| Crystal | Symmetry | System | Theory | Remark | Result |
|---|---|---|---|---|---|
| tetragonal Al<sub>3</sub>V<sub>2</sub> | P4/m, tetragonal | - | GGA-PBEsol | without LO-TO splitting | top zone-centre optical mode 384 cm-1 |
| monoclinic AlAs<sub>4</sub>In<sub>6</sub>P<sub>3</sub> | Cm, monoclinic | Sn<sub>As</sub> defect (site 4 of 4), substituted fraction x = 1/12 | MS1 | doubtful: it includes the strain energy of another functional's geometry | substitutional energy 0.32 eV |